Calculated properties

ordered TaWS3.5Te0.5 (P3m1), Nb atom occupying a W lattice site (next to 3 S and 3 Te), 1 of 8 replaced | r2SCAN+D3(BJ)-ATM+SOC (remark: doubtful: it includes the strain energy of another functional's geometry) | substitution energy -1.06 eV
GeBiTe3 (P-1), P atom occupying a Ge lattice site, 1 of 6 replaced | DFT (PBEsol) | substitution energy 0.61 eV
BiAs3S6 (P21/m), Sb atom occupying a S lattice site (site 1 of 6), 1 of 24 replaced | r2SCAN+rVV10 (remark: doubtful: it includes the strain energy of another functional's geometry) | substitution energy 0.88 eV
Ti2WNb2C5 (R3m), Hf substituting for Nb (site 2 of 2), 1 in 8 | hybrid DFT (HSE06) | substitution energy -0.62 eV
ordered Cd0.5Zn0.5S0.625Te0.375 (P3m1), Se atom occupying a S lattice site (site 5 of 5), 1 of 15 replaced | r2SCAN+rVV10 | substitution energy 0.08 eV
Ru3Ba4O10 (Cmce), In atom occupying a Ru lattice site (site 1 of 2), 1 of 6 replaced | DFT (r2SCAN) | substitution energy -0.71 eV
kesterite-type CZTSe, Li atom occupying a Cu lattice site (site 1 of 2), 1 of 8 replaced | AM05 (remark: doubtful: it includes the strain energy of another functional's geometry) | substitution energy -1.61 eV
Zn2Sr2As3 (C2/m), Ga atom occupying a Zn lattice site (site 1 of 2), 1 of 12 replaced | DFT (PBEsol) | substitution energy 0.38 eV
B1 indium monoselenide, Sr atom occupying an In lattice site, 1 of 16 replaced | PET-OMat-S (machine-learned potential) | substitution energy -2.59 eV
CrB-type scandium monosilicide, Hf atom occupying a Sc lattice site, 1 of 14 replaced | TPSS (remark: doubtful: it includes the strain energy of another functional's geometry) | substitution energy 0.11 eV
MgTi5Ni6 (C2/m), Ag substituting for Ti (site 2 of 3), 1 in 10 | optB86b-vdW (remark: doubtful: it includes the strain energy of another functional's geometry) | substitution energy 0.29 eV
ordered In0.5Ga0.5Se (Pmm2), Ge atom occupying a Ga lattice site (site 2 of 2), 1 of 8 replaced | HSE06+D3(BJ) (remark: doubtful: it includes the strain energy of another functional's geometry) | substitution energy 1.82 eV